crystal & space group & theory & result \\
\hline
InGa$_3$AlBP$_6$ & P1, No. 1 & r2SCAN & mean bond length at the B site for 4-fold coordination 2.040 Å \\
Ga$_3$AlB$_2$P$_6$ & Cm, No. 8 & PBE & mean bond length at the B site for 4-fold coordination 2.077 Å; mean bond length at the Al site for 4-fold coordination 2.411 Å \\
AlB$_3$N$_4$ & Cm, No. 8 & PBEsol & mean bond length at the B site for 4-fold coordination 1.619 Å; mean bond length at the Al site for 4-fold coordination 1.784 Å \\
In$_4$B$_2$P$_3$As$_3$ & Cm, No. 8 & r2SCAN & mean bond length at the B site for 4-fold coordination 2.123 Å \\